First-principles data

DFT-PBE predicts that Sc2BiAlO6 in R3 has a lowest q = 0 optical phonon frequency ν_opt (minus sign if imaginary) of 107.8 cm⁻¹. rev-vdW-DF2 gives TaAl in Cmmm a lowest q = 0 optical phonon frequency ν_opt (minus sign if imaginary) of 165.2 cm⁻¹. DFT-PBE gives trigonal Te in P3_121 a lowest q = 0 optical phonon frequency ν_opt (minus sign if imaginary) of 81.90 cm⁻¹. PET-OMAD-S (machine-learned potential) predicts that HfW2N3 in P-3m1 has a lowest q = 0 optical phonon frequency ν_opt (minus sign if imaginary) of 108.7 cm⁻¹.